Calculated properties

[r²SCAN] amorphous 3:1:2 indium-gallium-zinc oxide, Ga atom (neighbours O at 1.82, 1.87, 1.88, 1.93 and 2.21 Å; nearest metal Ga at 2.97 Å; 2.5 Å from the defect) at interstitial H (charge +1; as a hydroxyl; nearest metals In at 2.5 Å, Ga at 2.5 Å, In at 2.6 Å, In at 2.7 Å and Zn at 2.8 Å) (remark: not checked against measurements; a learned potential made the glass; without the cell's charged background, about 0.2 eV higher per unit of positive charge; with the core hole its sign may differ): initial-state contribution to the Ga 1s binding energy shift from the average over Ga atoms in the defect-free film = -0.19 eV, defect-induced initial-state shift in the Ga 1s binding energy of the same atom = -0.15 eV
[r²SCAN] amorphous 1:3:2 indium-gallium-zinc oxide, Ga atom (neighbours O at 1.90, 1.95, 1.98 and 2.03 Å; H at 1.69 Å; nearest metal Zn at 2.82 Å; 1.69 Å from the defect) at an O vacancy with one H 3.9 Å away (charge -1; as H on metal; the missing O was bonded to 1 Ga and 3 Zn; the metals nearest to the vacant site are Ga at 1.6 Å, Zn at 1.6 Å, Ga at 2.0 Å, Ga at 3.2 Å and Ga at 3.3 Å) (remark: not checked against measurements; a learned potential made the glass; it may ionize in a larger cell; metals trap two of the electrons, and in HSE06 such forms are almost never as stable as charge +1; without the cell's charged background, about 0.2 eV higher per unit of positive charge; with the core hole its sign may differ): initial-state contribution to the Ga 1s binding energy shift from the average over Ga atoms in the defect-free film = 0.26 eV, defect-induced initial-state shift in the Ga 1s binding energy of the same atom = 0.05 eV
[r²SCAN] amorphous 2:1:1 indium-gallium-zinc oxide, Ga atom (bonded to 4 O; 3.68 Å from the defect) at interstitial H (charge -1; as H on metal; nearest metals In at 1.8 Å, In at 1.9 Å, Zn at 2.7 Å, Zn at 3.0 Å and In at 3.2 Å) (remark: not checked against measurements; a learned potential made the glass; usually not the lowest form at this charge; without the cell's charged background, about 0.2 eV higher per unit of positive charge; with the core hole its sign may differ): initial-state contribution to the Ga 1s binding energy shift from the average over Ga atoms in the defect-free film = 0.06 eV, defect-induced initial-state shift in the Ga 1s binding energy of the same atom = 0.01 eV
[r²SCAN] amorphous In-Ga-O with In:Ga = 1:2, Ga atom (bonded to 4 O; 2.40 Å from the defect) at interstitial H (charge -1; as a hydroxyl; nearest metals Ga at 2.4 Å, Ga at 2.4 Å, Ga at 2.5 Å, Ga at 2.7 Å and In at 2.9 Å) (remark: not checked against measurements; a learned potential made the glass; metals trap two of the electrons, and in HSE06 such forms are almost never as stable as charge +1; includes a lasting rearrangement of the glass; without the cell's charged background, about 0.2 eV higher per unit of positive charge; with the core hole its sign may differ): initial-state contribution to the Ga 1s binding energy shift from the average over Ga atoms in the defect-free film = 0.68 eV, defect-induced initial-state shift in the Ga 1s binding energy of the same atom = 0.31 eV
[r²SCAN] amorphous Ga2O3, Ga atom (bonded to 5 O; 3.96 Å from the defect) at an O vacancy (charge 0; the missing O was bonded to 3 Ga; nearest metals Ga at 1.7 Å, Ga at 1.7 Å, Ga at 2.1 Å, Ga at 3.1 Å and Ga at 3.2 Å) (remark: not checked against measurements; a learned potential made the glass; with the core hole its sign may differ): initial-state contribution to the Ga 1s binding energy shift from the average over Ga atoms in the defect-free film = -0.11 eV, defect-induced initial-state shift in the Ga 1s binding energy of the same atom = -0.14 eV
[r²SCAN] amorphous Ga-Zn-O with Ga:Zn = 1:1, Ga atom (bonded to 4 O; 3.17 Å from the defect) at interstitial H (charge +1; as a hydroxyl; nearest metals Ga at 2.4 Å, Zn at 2.6 Å, Zn at 2.9 Å, Ga at 3.2 Å and Zn at 3.2 Å) (remark: not checked against measurements; a learned potential made the glass; includes a lasting rearrangement of the glass; without the cell's charged background, about 0.2 eV higher per unit of positive charge; with the core hole its sign may differ): initial-state contribution to the Ga 1s binding energy shift from the average over Ga atoms in the defect-free film = 0.18 eV, defect-induced initial-state shift in the Ga 1s binding energy of the same atom = -0.27 eV
[r²SCAN] amorphous In-Ga-Zn oxide (In:Ga:Zn = 1:2:1), Ga atom (neighbours O at 1.84, 1.89 and 1.91 Å; H at 1.55 Å; nearest metal Zn at 2.95 Å; 1.55 Å from the defect) at an O vacancy holding one H (charge +1; as H on metal; the missing O was bonded to 1 In and 2 Ga; nearest metals Ga at 1.8 Å, Ga at 2.2 Å, In at 3.3 Å, In at 3.4 Å and Ga at 3.5 Å) (remark: not checked against measurements; a learned potential made the glass; without the cell's charged background, about 0.2 eV higher per unit of positive charge; with the core hole its sign may differ): initial-state contribution to the Ga 1s binding energy shift from the average over Ga atoms in the defect-free film = -0.06 eV, defect-induced initial-state shift in the Ga 1s binding energy of the same atom = -0.01 eV
[r²SCAN] amorphous In-Ga-O with In:Ga = 1:5, Ga atom (bonded to 3 O and 1 H; to 4 O without the defect; 1.75 Å from the defect) at an O vacancy holding one H (charge +1; as H on metal; the missing O was bonded to 3 Ga; nearest metals Ga at 1.9 Å, Ga at 2.2 Å, Ga at 2.5 Å, Ga at 3.4 Å and Ga at 3.4 Å) (remark: not checked against measurements; a learned potential made the glass; includes a lasting rearrangement of the glass; without the cell's charged background, about 0.2 eV higher per unit of positive charge; with the core hole its sign may differ): initial-state contribution to the Ga 1s binding energy shift from the average over Ga atoms in the defect-free film = 0.72 eV, defect-induced initial-state shift in the Ga 1s binding energy of the same atom = 0.65 eV
[r²SCAN] amorphous 1:1:2 indium-gallium-zinc oxide, Ga atom (bonded to 4 O; 2.69 Å from the defect) at interstitial H (charge -1; as a hydroxyl; nearest metals Zn at 2.5 Å, Ga at 2.5 Å, Zn at 2.6 Å, Ga at 2.7 Å and Zn at 2.8 Å) (remark: not checked against measurements; a learned potential made the glass; metals trap two of the electrons, and in HSE06 such forms are almost never as stable as charge +1; includes a lasting rearrangement of the glass; without the cell's charged background, about 0.2 eV higher per unit of positive charge; with the core hole its sign may differ): initial-state contribution to the Ga 1s binding energy shift from the average over Ga atoms in the defect-free film = -0.03 eV, defect-induced initial-state shift in the Ga 1s binding energy of the same atom = 0.04 eV
[r²SCAN] amorphous Ga-Zn-O with Ga:Zn = 1:5, Ga atom (bonded to 4 O; 3.20 Å from the defect) at interstitial H (charge +1; as a hydroxyl; nearest metals Ga at 2.4 Å, Zn at 2.4 Å, Zn at 2.5 Å, Ga at 2.6 Å and Zn at 2.7 Å) (remark: not checked against measurements; a learned potential made the glass; without the cell's charged background, about 0.2 eV higher per unit of positive charge; with the core hole its sign may differ): initial-state contribution to the Ga 1s binding energy shift from the average over Ga atoms in the defect-free film = 0.05 eV, defect-induced initial-state shift in the Ga 1s binding energy of the same atom = 0.01 eV
[r²SCAN] amorphous 1:4:1 indium-gallium-zinc oxide, Ga atom (bonded to 5 O; 3.96 Å from the defect) at an O vacancy (charge +2; the missing O was bonded to 3 Ga; nearest metals Ga at 1.6 Å, Ga at 2.3 Å, Ga at 3.0 Å, Ga at 3.2 Å and Ga at 3.3 Å) (remark: not checked against measurements; a learned potential made the glass; includes a lasting rearrangement of the glass; without the cell's charged background, about 0.2 eV higher per unit of positive charge; with the core hole its sign may differ): initial-state contribution to the Ga 1s binding energy shift from the average over Ga atoms in the defect-free film = -0.08 eV, defect-induced initial-state shift in the Ga 1s binding energy of the same atom = 0.09 eV
[r²SCAN] amorphous 2:3:1 indium-gallium-zinc oxide, Ga atom (bonded to 4 O; to 5 O without the defect; 2.19 Å from the defect) at an O vacancy (charge 0; the missing O was bonded to 1 In and 2 Ga; nearest metals Ga at 1.6 Å, In at 1.7 Å, Ga at 2.2 Å, Zn at 2.9 Å and In at 3.1 Å) (remark: not checked against measurements; a learned potential made the glass; with the core hole its sign may differ): initial-state contribution to the Ga 1s binding energy shift from the average over Ga atoms in the defect-free film = 0.58 eV, defect-induced initial-state shift in the Ga 1s binding energy of the same atom = 0.18 eV